Calculated properties

Q: What does r²SCAN+D3(BJ)-ATM give for Sr_Ca in Ca2RhAgN (P4/mmm) (1 of 12 replaced)?
A: The substitution energy is 0.29 eV.

Task: estimate the DFT (r2SCAN) result for Cu substituting for Ni in Ni2InO4 (I41/amd) (1 in 8) (remark: doubtful).
Answer: substitution energy 1.10 eV

Q: What does r²SCAN+SOC give for P_S in Cu2GeS2Te (Imm2) (1 of 10 replaced) (remark: doubtful: it includes the strain energy of another functional's geometry)?
A: The substitution energy is 1.01 eV.

Task: estimate the MACE-MPA-0 (machine-learned potential) result for Mn_Ru (next to 3 Al, 1 Co, 7 Cu and 3 Ru) in Ru2CoCu4Al (R3m) (1 of 8 replaced).
Answer: substitution energy -0.19 eV

Task: estimate the DFT-PBEsol result for Rh substituting for Co in NbCoB2 (Pnma) (1 in 8).
Answer: substitution energy 0.76 eV

Task: estimate the SevenNet-l3i5 (machine-learned potential) result for Hf_Ta in tantalum monoboride (Cmcm) (1 of 14 replaced).
Answer: substitution energy 0.08 eV

Task: estimate the r²SCAN+rVV10 result for Li_Pt in L12 TiPt3 (1 of 24 replaced).
Answer: substitution energy 0.57 eV

Q: What does DFT (LDA) give for Se_As (next to 1 Al and 3 Ga) in Ga3AlN2As2 (P3m1) (1 of 8 replaced) (remark: doubtful: it includes the strain energy of another functional's geometry)?
A: The substitution energy is -0.39 eV.

Task: estimate the DFT-PBEsol result for As_Sb (site 2 of 4) in In3Al2PSb4 (R3m) (1 of 16 replaced).
Answer: substitution energy -0.33 eV

Task: estimate the MACE-MPA-0 (machine-learned potential) result for vanadium replacing W (next to 5 S and 1 Te) in a sheet of ordered WS1.5Te0.5 (1 of 12 replaced).
Answer: substitution energy -0.50 eV

Q: What does DFT (r2SCAN) give for Pb_In in TaNbIn (I4mm) (1 of 9 replaced)?
A: The substitution energy is 0.38 eV.

Task: estimate the DFT (LDA) result for Si_Ga (4-fold site) in Y2AgCu4Ga3 (C222) (1 of 9 replaced) (remark: doubtful: it includes the strain energy of another functional's geometry).
Answer: substitution energy -0.03 eV

Q: What does r²SCAN+rVV10 give for Mn_Cu (next to 8 Al and 4 Cu) in AgCu2Al4 (I4mm) (1 of 10 replaced)?
A: The substitution energy is -0.10 eV.

Task: estimate the r²SCAN+D3(BJ) result for Zn substituting for Nb (site 1 of 2) in NbSe2 (P63/mmc) (1 in 12).
Answer: substitution energy 2.59 eV

Task: estimate the DFT (r2SCAN) result for Ca_Pd in pyrite-type palladium dinitride (1 of 8 replaced) (remark: doubtful).
Answer: substitution energy -2.98 eV

Task: estimate the DFT-PBEsol result for Pd_W (12-fold site) in wolfram (Pm-3n) (1 of 32 replaced).
Answer: substitution energy 0.23 eV

Q: What does DFT (r2SCAN) give for Sr_Ba in Ba2CuN2 (I4/mmm) (1 of 10 replaced)?
A: The substitution energy is -0.13 eV.

Task: estimate the rMS-RPBEl result for P_N (site 2 of 2) in orthorhombic magnesium germanium nitride (1 of 16 replaced).
Answer: substitution energy 1.66 eV

Q: What does vdW-DF-C09 give for Ru_Si in ZrNi2Si2 (I4/mmm) (1 of 10 replaced) (remark: doubtful: it includes the strain energy of another functional's geometry)?
A: The substitution energy is 2.80 eV.

Q: What does hybrid DFT (HSE06) give for As_Te (site 2 of 6) in a sheet of Bi5SbS3Te6 (1 of 12 replaced) (remark: doubtful: it includes the strain energy of another functional's geometry)?
A: The substitution energy is 1.30 eV.

Task: estimate the r²SCAN+D3(BJ) result for In substituting for Hf in HfTiTe4 (P2/m) (1 in 4).
Answer: substitution energy 2.59 eV

Task: estimate the DFT-PBEsol result for Si_Ge (5-fold site) in LaNiGe3 (I4mm) (1 of 15 replaced).
Answer: substitution energy -0.06 eV

Q: What does r²SCAN-L give for Y_Zr in ZrIrIn5 (P4/mmm) (1 of 4 replaced) (remark: doubtful: it includes the strain energy of another functional's geometry)?
A: The substitution energy is -1.11 eV.

Q: What does PET-OMAD-S (machine-learned potential) give for Cd substituting for Al in Ag2Zn3Al2 (C2/m) (1 in 8)?
A: The substitution energy is 0.08 eV.

Q: What does DFT-PBEsol give for Sn_Sb in Na2ScSbTe4 (P2/m) (1 of 4 replaced)?
A: The substitution energy is -0.07 eV.

Q: What does BEEF-vdW give for Mg_Ba in rhombohedral barium metatitanate (1 of 9 replaced) (remark: doubtful: it includes the strain energy of another functional's geometry)?
A: The substitution energy is 2.71 eV.

Q: What does MACE-MPA-0 (machine-learned potential) give for Zn_Al (2-fold site) in BaNi2Al9 (P6/mmm) (1 of 18 replaced)?
A: The substitution energy is 0.19 eV.

Q: What does rVV10 give for Sc_Y in Y3MnAl3Si2 (P-62m) (1 of 9 replaced) (remark: not the ground state; doubtful: it includes the strain energy of another functional's geometry)?
A: The substitution energy is 0.14 eV.

Q: What does hybrid DFT (HSE06) give for Ge_As (3-fold site) in Ba2SrIn2As4 (P-1) (1 of 16 replaced)?
A: The substitution energy is 1.42 eV.

Q: What does DFT-PBEsol give for Ga substituting for Zn in La3Pt4Zn4 (C2/m) (1 in 12)?
A: The substitution energy is -0.48 eV.

Q: What does DFT (r2SCAN) give for Nb substituting for Hf in Hf3ZrC2 (R-3m) (1 in 12)?
A: The substitution energy is 0.43 eV.

Task: estimate the PET-OMat-S (machine-learned potential) result for Se_Si in 2H-carborundum (1 of 18 replaced).
Answer: substitution energy 5.00 eV